Simulation summary

Compound & Space group & Case & Method & Remark & Result \\
\hline
orthorhombic SnWS4 & No. 51 & - & PET-OMat-S (machine-learned potential) & - & arithmetic mean of the Voigt and Reuss shear moduli 15.43 GPa; E_VRH 40.91 GPa; Poisson's ratio (Voigt–Reuss–Hill average) 0.325; longitudinal sound speed in the polycrystalline material 3.294 km s⁻¹; aggregate shear-wave velocity VS 1.676 km s⁻¹; elastic-constant Debye temperature TD 200.5 K \\
rhombohedral Ga4Te2SeS & No. 160 & - & PET-OMAD-S+D3(BJ) (machine-learned potential) & - & arithmetic mean of the Voigt and Reuss shear moduli 21.95 GPa; E_VRH 54.74 GPa; c11 86.40 GPa; c12 25.37 GPa; c13 17.18 GPa; c33 47.75 GPa \\
double perovskite barium manganese tungstate & No. 225 & - & SevenNet-l3i5 (machine-learned potential) & not the ground state & arithmetic mean of the Voigt and Reuss shear moduli 56.73 GPa; E_VRH 147.4 GPa; c11 186.4 GPa; c12 90.76 GPa; c44 63.59 GPa; Poisson's ratio (Voigt–Reuss–Hill average) 0.300 \\
tetragonal Ag7Cu & No. 139 & - & DFT-r2SCAN & - & arithmetic mean of the Voigt and Reuss shear moduli 30.28 GPa; E_VRH 83.07 GPa; c11 128.5 GPa; c12 96.73 GPa; c13 96.93 GPa; c33 131.6 GPa \\
In2GaPAs2 & Imm2 & - & MACE-MPA-0 (machine-learned potential) & - & arithmetic mean of the Voigt and Reuss shear moduli 26.46 GPa; E_VRH 69.10 GPa; Poisson's ratio (Voigt–Reuss–Hill average) 0.306; theoretical Vickers hardness (Hv, empirical model) 3.995 GPa; longitudinal sound speed in the polycrystalline material 4.345 km s⁻¹; aggregate shear-wave velocity VS 2.298 km s⁻¹ \\
Rb3Cl2Br & P-3m1 & - & PBEsol+D3 & - & arithmetic mean of the Voigt and Reuss shear moduli 7.30 GPa; E_VRH 18.81 GPa; c11 24.23 GPa; c12 8.39 GPa; c13 12.06 GPa \\
orthorhombic YGa3N4 & No. 25 & - & PET-OMat-S (machine-learned potential) & - & arithmetic mean of the Voigt and Reuss shear moduli 60.93 GPa; E_VRH 159.7 GPa; Poisson's ratio (Voigt–Reuss–Hill average) 0.310; longitudinal sound speed in the polycrystalline material 6.314 km s⁻¹; aggregate shear-wave velocity VS 3.312 km s⁻¹; elastic-constant Debye temperature TD 466.2 K \\
monoclinic PbCdSn2Te4 & No. 10 & - & DFT-r2SCAN & - & arithmetic mean of the Voigt and Reuss shear moduli 22.10 GPa; E_VRH 57.01 GPa; Poisson's ratio (Voigt–Reuss–Hill average) 0.289; longitudinal sound speed in the polycrystalline material 3.277 km s⁻¹; aggregate shear-wave velocity VS 1.784 km s⁻¹; elastic-constant Debye temperature TD 186.8 K \\
cubic Ti6Al2O & No. 225 & - & DFT-PBEsol & - & arithmetic mean of the Voigt and Reuss shear moduli 64.05 GPa; E_VRH 167.2 GPa; c11 183.3 GPa; c12 123.1 GPa; c44 105.5 GPa; Poisson's ratio (Voigt–Reuss–Hill average) 0.305 \\
tetragonal ZrNbSi2Sb2 & No. 99 & keeping the ZrNbSi2As2 lattice & PET-OMAD-S (machine-learned potential) & - & arithmetic mean of the Voigt and Reuss shear moduli 119.9 GPa; E_VRH 302.0 GPa; c11 308.6 GPa; c12 169.5 GPa; c13 144.2 GPa; c33 350.8 GPa \\
monoclinic IrPt2PdSi4 & No. 6 & - & PET-OMAD-S (machine-learned potential) & - & arithmetic mean of the Voigt and Reuss shear moduli 75.36 GPa; E_VRH 199.7 GPa; Poisson's ratio (Voigt–Reuss–Hill average) 0.325; longitudinal sound speed in the polycrystalline material 5.045 km s⁻¹; aggregate shear-wave velocity VS 2.570 km s⁻¹; elastic-constant Debye temperature TD 351.0 K \\
trigonal Co3CuInBi & No. 156 & - & PET-OMat-S (machine-learned potential) & - & arithmetic mean of the Voigt and Reuss shear moduli 26.63 GPa; E_VRH 74.48 GPa; c11 183.5 GPa; c12 103.9 GPa; c13 83.89 GPa; c33 187.9 GPa \\
CdZn7Se8 & P3m1 & - & MACE-MPA-0 (machine-learned potential) & - & arithmetic mean of the Voigt and Reuss shear moduli 23.41 GPa; E_VRH 61.58 GPa; c11 88.39 GPa; c12 43.44 GPa; c13 32.31 GPa; c33 107.4 GPa \\
rocksalt plutonium bismuthide & - & - & MACE-MPA-0 (machine-learned potential) & - & arithmetic mean of the Voigt and Reuss shear moduli 20.09 GPa; E_VRH 52.30 GPa; c11 105.7 GPa; c12 13.00 GPa; c44 10.58 GPa; Poisson's ratio (Voigt–Reuss–Hill average) 0.301 \\
tetragonal MnCo7 & No. 139 & - & PET-OMat-S (machine-learned potential) & - & arithmetic mean of the Voigt and Reuss shear moduli 49.18 GPa; E_VRH 134.5 GPa; c11 312.6 GPa; c12 36.02 GPa; c13 158.1 GPa; c33 189.1 GPa \\
tetragonal BaSrPb & No. 129 & keeping the BaCaPb lattice & DFT-r2SCAN & - & arithmetic mean of the Voigt and Reuss shear moduli 15.00 GPa; E_VRH 38.96 GPa; c11 54.71 GPa; c12 12.58 GPa; c13 24.95 GPa; c33 58.40 GPa \\